Calculated properties

Mn4Zn3GaPb4 in Amm2, no. 38 by PET-OMat-S (machine-learned potential) (remark: not the ground state; without LO-TO splitting) -> highest optical phonon frequency at Γ 219 cm⁻¹
TiFe2Pb in Fm-3m, no. 225 by PET-OMat-S (machine-learned potential) -> volume 14 Å3/atom